First-principles data

At the HSE06 ΔSCF on r2SCAN geometries level, a pair made of Bi at a substitutional site and Se at a substitutional site in silicon-I (charge +1, atom: Si with 3 Si at 2.35 Å and 1 Se at 2.41 Å, 2.4 Å from the defect) (remark: such values missed their lab check; one k-point can split like atoms by about 0.3 eV; the frozen core may make Si's shifts 10 to 20% too large) shows a Si 2p core-level shift (CLS) referenced to the ideal bulk crystal of 1.05 eV. According to r2SCAN ΔSCF on HSE06 geometries, a Si atom (bonded to 4 O at 1.61 to 1.67 Å; 2.6 Å from the defect's centre; 0.2 Å into the amorphous HfO2 from the interface) at interstitial H (charge +1; 0.9 Å into the amorphous SiO2 from the interface) in a stack of amorphous HfO2 film on amorphous SiO2 (remark: atoms' shifts narrowly missed their lab check; one small model of the interface; the frozen core made Si's shifts 12% too large in test molecules; includes this model's interface dipole) has a Si 2p XPS peak shift toward higher binding energy from the average position inside the amorphous SiO2 before the defect is introduced of 0.10 eV. According to PBEsol ΔSCF on r2SCAN geometries, a pair made of a Sc dopant on a Hf site and a Si dopant on a Hf site in ordered Hf0.5Zr0.5O2 (Pc) (polar orthorhombic phase, Hf and Zr in alternate (001) planes, charge -1, atom: Si with 4 O at 1.65 to 1.69 Å, part of the defect) (remark: such values missed their lab check; the frozen core may make Si's shifts 10 to 20% too large) has a Si 2p BE shift referenced to the silicon-on-hafnium defect with charge 0 of -0.25 eV. According to HSE06 ΔSCF, a Si atom (bonded to 3 O at 1.63 to 1.64 Å; 1.5 Å from the defect's centre; 4.1 Å into the amorphous SiO2 from the interface) at an O vacancy (charge 0; 4.6 Å into the amorphous SiO2 from the interface) in a stack of SiO2/4H-SiC(1-100) interface (remark: atoms' shifts narrowly missed their lab check; one small model of the interface; the frozen core made Si's shifts 12% too large in test molecules; includes this model's interface dipole) has a Si 2p binding energy shift with respect to the average in the interior of defect-free 4H-SiC of 1.87 eV. At the PBEsol ΔSCF on HSE06 geometries level, a Si atom (bonded to 1 N at 1.63 Å, 1 H at 1.83 Å and 2 Si at 2.41 to 2.48 Å; bonded to the added H; 0.6 Å into the Si from the interface) at interstitial H (charge +1; 2.2 Å into the Si from the interface) in a stack of Si3N4 on (001) silicon (remark: atoms' shifts narrowly missed their lab check; one small model of the interface; the frozen core made Si's shifts 12% too large in test molecules) shows a Si 2p chemical shift relative to the same atom in the absence of the defect of 0.87 eV, a Si 2p ΔBE, initial-state part (with defect minus without, same atom) of 0.86 eV and a final-state (screening) contribution to the Si 2p binding energy shift relative to the same atom in the defect-free structure of 0.01 eV. At the PBEsol ΔSCF on HSE06 geometries level, a Si atom (bonded to 1 H at 1.48 Å, 2 O at 1.64 to 1.65 Å and 1 Si at 2.31 Å; bonded to the added H; 0.2 Å into the Si0.75Ge0.25 from the interface) at interstitial H (charge 0; spin moment 1 μB; 0.6 Å into the amorphous SiO2 from the interface) in a stack of SiO2 on (001)-oriented Si0.75Ge0.25 strained to match the silicon lattice (remark: atoms' shifts narrowly missed their lab check; one small model of the interface; the alloy is an ordered stand-in; the mean of any spin-split line; includes a wider rearrangement of the stack; the frozen core made Si's shifts 12% too large in test molecules) shows a Si 2p chemical shift relative to the same atom in the absence of the defect of -0.25 eV. According to r2SCAN ΔSCF on HSE06 geometries, a Si atom (bonded to 4 Si at 2.36 to 2.38 Å; 5.6 Å from the defect's centre; 1.7 Å into the Si from the Si/SiO2 interface at the channel's upper face) at interstitial H (charge 0; spin moment 1 μB; 1.4 Å into the amorphous SiO2 from the Si/SiO2 interface at the channel's upper face) in a stack of HfO2 on SiO2/Si(001) (remark: atoms' shifts narrowly missed their lab check; one small model of the interface; the mean of any spin-split line; the frozen core made Si's shifts 12% too large in test molecules) has a Si 2p binding energy shift with respect to the average in the interior of defect-free silicon of -0.08 eV. At the r2SCAN ΔSCF level, a pair made of a Si dopant on a Ga site and an As-site vacancy in CuAu-I ordered In0.5Ga0.5As (P-4m2) (In and Ga in alternate (001) planes (the real alloy is mostly random), charge 0, atom: Si with 3 As at 2.44 to 2.47 Å, part of the defect) (remark: such values missed their lab check; one k-point can split like atoms by about 0.3 eV; the frozen core may make Si's shifts 10 to 20% too large) shows a Si 2p BE shift referenced to the silicon-on-gallium defect with charge +1 of -1.43 eV, a Si 2p BE shift due to initial-state effects, relative to the Si-on-Ga defect at q = +1 of -1.45 eV and a Si 2p XPS shift due to final-state effects (referenced to silicon substituting for gallium in the +1 charge state) of 0.02 eV. According to HSE06 ΔSCF, a Si atom (bonded to 2 Si at 2.38 Å and 1 Ge at 2.56 Å; 2.0 Å from the defect's centre; 0.7 Å into the Si from the interface) at a Si vacancy (charge -1; spin moment 1 μB; 0.7 Å into the Si0.5Ge0.5 from the interface) in a stack of commensurately grown Si0.5Ge0.5 on the (001) surface of silicon (remark: atoms' shifts narrowly missed their lab check; one small model of the interface; the mean of any spin-split line; includes a move of the unpaired electrons, which photoemission may not show; the frozen core made Si's shifts 12% too large in test molecules) has a Si 2p chemical shift relative to the same atom in the absence of the defect of -0.03 eV. At the PBEsol ΔSCF on HSE06 geometries level, a Si atom (bonded to 1 O at 1.61 Å, 1 Cl at 2.06 Å and 2 Ge at 2.36 Å; bonded to the added Cl; 0.4 Å into the Si0.75Ge0.25 from the Si0.75Ge0.25/SiO2 interface at the channel's lower face) at a Si dangling bond (backed by two Ge and one O) with added Cl (charge 0; 0.5 Å into the amorphous SiO2 from the Si0.75Ge0.25/SiO2 interface at the channel's lower face) in a stack of HfO2/SiO2 on strained Si0.75Ge0.25(001) with the in-plane lattice constant of Si (remark: atoms' shifts narrowly missed their lab check; one small model of the interface; the alloy is an ordered stand-in; the frozen core made Si's shifts 12% too large in test molecules) shows a Si 2p chemical shift relative to the same atom in the absence of the defect of 0.62 eV, a Si 2p ΔBE, initial-state part (with defect minus without, same atom) of 0.67 eV and a final-state (screening) contribution to the Si 2p binding energy shift relative to the same atom in the defect-free structure of -0.05 eV. According to HSE06 ΔSCF on r2SCAN geometries, a Cu dopant on a Si site in 4H-silicon carbide (4H polytype, charge -3, on the Si site with 4 C at 1.89 to 1.90 Å, atom: Si with 4 C at 1.80 to 1.91 Å, 3.0 Å from the defect) (remark: such values missed their lab check; the frozen core may make Si's shifts 10 to 20% too large) has a Si 2p core-level shift relative to the same site in the perfect crystal of -1.47 eV and a ΔE_B(Si 2p) relative to the perfect-crystal Si site average of -1.45 eV. According to HSE06 ΔSCF, a Si atom (bonded to 3 O at 1.62 to 2.17 Å and 1 H at 1.64 Å; bonded to the added H; 0.2 Å into the amorphous SiO2 from the interface) at an O vacancy with added 2 H (charge -2; 0.1 Å into the amorphous SiO2 from the interface) in a stack of o-Hf0.5Zr0.5O2(100)/a-SiO2 heterostructure (remark: atoms' shifts narrowly missed their lab check; one small model of the interface; the alloy is an ordered stand-in; the frozen core made Si's shifts 12% too large in test molecules) has a Si 2p chemical shift relative to the same atom in the absence of the defect of -2.40 eV. According to PBEsol ΔSCF on r2SCAN geometries, Be on Ga's site next to Si on Ga's site in wurtzite GaN (P63mc) (charge 0, atom: Si with 4 N at 1.75 to 1.81 Å, part of the defect) (remark: such values missed their lab check; the frozen core may make Si's shifts 10 to 20% too large) has a Si 2p BE shift referenced to the silicon-on-gallium defect with charge +1 of -0.51 eV. At the HSE06 ΔSCF level, a Si atom (bonded to 3 O at 1.62 to 1.66 Å and 1 Si at 2.49 Å; 1.5 Å from the defect's centre; 0.5 Å into the amorphous SiO2 from the SiO2/Hf0.5Zr0.5O2 interface nearest the channel's lower face) at an O vacancy (charge 0; 1.7 Å into the amorphous SiO2 from the SiO2/Hf0.5Zr0.5O2 interface nearest the channel's lower face) in a stack of Hf0.5Zr0.5O2 on SiO2/Si(001) (remark: atoms' shifts narrowly missed their lab check; one small model of the interface; the frozen core made Si's shifts 12% too large in test molecules; includes this model's interface dipole) shows a Si 2p binding energy shift with respect to the average in the interior of defect-free silicon of 3.04 eV. At the PBEsol ΔSCF on HSE06 geometries level, a Si atom (bonded to 3 Si at 2.37 to 2.38 Å; 0.0 Å from the defect's centre; 1.2 Å into the Si from the interface) at a Si dangling bond (backed by three Si, a centre of the Pb family) (charge -1; 1.2 Å into the Si from the interface) in a stack of structural model 2 of SiO2 on (111)-oriented Si (remark: atoms' shifts narrowly missed their lab check; one small model of the interface; the frozen core made Si's shifts 12% too large in test molecules) shows a Si 2p binding energy shift with respect to the average in the interior of defect-free silicon of -1.23 eV, a ΔE_init(Si 2p) relative to the mean binding energy inside the defect-free Si of -1.23 eV and a final-state contribution to the Si 2p core-level shift relative to the mean line inside defect-free Si of 0.00 eV. According to r2SCAN ΔSCF on HSE06 geometries, a Si atom (bonded to 1 H at 1.48 Å and 4 O at 1.70 to 1.78 Å; bonded to the added H; 4.1 Å into the amorphous SiO2 from the interface) at interstitial H (charge -1; 4.5 Å into the amorphous SiO2 from the interface) in a stack of amorphous Al2O3 film on amorphous SiO2 (remark: atoms' shifts narrowly missed their lab check; one small model of the interface; the frozen core made Si's shifts 12% too large in test molecules) has a Si 2p XPS peak shift toward higher binding energy from the average position inside the amorphous SiO2 before the defect is introduced of -2.42 eV. According to r2SCAN ΔSCF on HSE06 geometries, a Si atom (bonded to 2 O at 1.66 to 1.75 Å, 1 N at 1.72 Å and 1 Si at 2.58 Å; 1.8 Å from the defect's centre; 1.3 Å into the amorphous Si4O5N2 from the interface) at an N vacancy (charge +1; 0.4 Å into the amorphous Si4O5N2 from the interface) in a stack of Si4O5N2 on (001) silicon (remark: atoms' shifts narrowly missed their lab check; one small model of the interface; atoms move off their sites; the frozen core made Si's shifts 12% too large in test molecules; includes this model's interface dipole) has a Si 2p binding energy shift with respect to the average in the interior of defect-free silicon of 3.61 eV. At the r2SCAN ΔSCF on HSE06 geometries level, a Si atom (bonded to 2 O at 1.63 to 1.64 Å and 2 Si at 2.33 Å; bonded to the added O; 0.6 Å into the Si from the interface) at a Si dangling bond (backed by two Si and one O) with added OH (charge 0; 0.4 Å into the amorphous HfO2 from the interface) in a stack of HfO2 on (001) silicon (remark: atoms' shifts narrowly missed their lab check; one small model of the interface; the frozen core made Si's shifts 12% too large in test molecules) shows a Si 2p binding energy shift with respect to the average in the interior of defect-free silicon of 1.34 eV. According to r2SCAN ΔSCF, a pair made of an Al dopant on a Ge site and a Si dopant on a Ge site in tetragonal germania (charge -1, atom: Si with 6 O at 1.76 to 1.85 Å, part of the defect) (remark: such values missed their lab check; the frozen core may make Si's shifts 10 to 20% too large) has a Si 2p BE shift referenced to the silicon-on-germanium defect with charge 0 of -0.45 eV, a Si 2p BE shift due to initial-state effects, relative to the Si-on-Ge defect at q = 0 of -0.47 eV and a Si 2p XPS shift due to final-state effects (referenced to silicon substituting for germanium in the 0 charge state) of 0.02 eV. According to PBEsol ΔSCF on HSE06 geometries, a Si atom (bonded to 1 O at 1.65 Å, 1 Cl at 2.07 Å, 1 Si at 2.31 Å and 1 Ge at 2.32 Å; bonded to the added Cl; 0.8 Å into the Si0.5Ge0.5 from the Si0.5Ge0.5/SiO2 interface at the channel's upper face) at a Si dangling bond (backed by one Ge, one O and one Si) with added Cl (charge 0; 0.2 Å into the Si0.5Ge0.5 from the Si0.5Ge0.5/SiO2 interface at the channel's upper face) in a stack of HfO2/SiO2 on strained Si0.5Ge0.5(001) with the in-plane lattice constant of Si (remark: atoms' shifts narrowly missed their lab check; one small model of the interface; the alloy is an ordered stand-in; the frozen core made Si's shifts 12% too large in test molecules) has a Si 2p XPS peak shift towards higher binding energy from the mean peak position inside defect-free Si0.5Ge0.5 of 1.48 eV, a Si 2p core-level shift in the initial-state approximation, relative to the average for atoms inside the Si0.5Ge0.5 in the absence of the defect of 0.89 eV and a contribution of final-state effects to the silicon 2p XPS peak shift from the mean position inside the Si0.5Ge0.5 without the defect of 0.59 eV. According to PBEsol ΔSCF on r2SCAN geometries, a Si atom (bonded to 2 O at 1.66 to 1.75 Å, 1 N at 1.90 Å and 1 Ti at 2.57 Å; 3.4 Å from the defect's centre; 2.0 Å into the amorphous SiO2 from the electrode's outer plane) at F on O's site (2.0 Å into the amorphous SiO2 from the electrode's outer plane) in a stack of amorphous SiO2 between TiN(001) electrodes with 1.7 more O per nm² (remark: atoms' shifts narrowly missed their lab check; one small model of the interface; the shift's zero is unsure by a few tenths of an eV; the frozen core made Si's shifts 12% too large in test molecules) has a Si 2p CLS vs. the mean BE 3–5.5 Å from the metal in defect-free a-SiO2 of -1.97 eV, a Si 2p core-level shift in the initial-state approximation, referenced to the average over sites 3–5.5 Å from the metal in defect-free a-SiO2 of -0.56 eV and a final-state component of the Si 2p CLS vs. the mean line in defect-free a-SiO2 at 3–5.5 Å from the metal of -1.41 eV. According to HSE06 ΔSCF, a Si atom (bonded to 1 H at 1.70 Å and 4 Si at 2.35 to 2.54 Å; bonded to the added H; 0.9 Å into the Si from the interface) at interstitial H (charge -1; 1.9 Å into the Si from the interface) in a stack of pseudomorphic Si on Si0.75Ge0.25(001) (remark: atoms' shifts narrowly missed their lab check; one small model of the interface; the frozen core made Si's shifts 12% too large in test molecules) has a Si 2p chemical shift relative to the same atom in the absence of the defect of -0.44 eV. At the HSE06 ΔSCF on r2SCAN geometries level, a pair made of a Si dopant on a Zr site and an O-site vacancy in monoclinic zirconium dioxide (P21/c) (charge 0, on the O site with 3 Zr at 2.05 to 2.16 Å, atom: Si with 3 O at 1.69 to 1.80 Å, part of the defect) (remark: such values missed their lab check; the frozen core may make Si's shifts 10 to 20% too large) shows a Si 2p BE shift referenced to the silicon-on-zirconium defect with charge 0 of -1.84 eV. According to HSE06 ΔSCF, a Si atom (bonded to 3 O at 1.57 to 1.85 Å and 1 N at 1.79 Å; 2.2 Å from the defect's centre; 0.7 Å into the amorphous SiO2 from the interface) at an O vacancy (charge +2; 1.4 Å into the amorphous SiO2 from the interface) in a stack of SiO2 on (1-100)-oriented GaN (remark: atoms' shifts narrowly missed their lab check; one small model of the interface; the frozen core made Si's shifts 12% too large in test molecules; not converged with the cell's size) has a Si 2p XPS peak shift toward higher binding energy from the average position inside the amorphous SiO2 before the defect is introduced of 1.38 eV.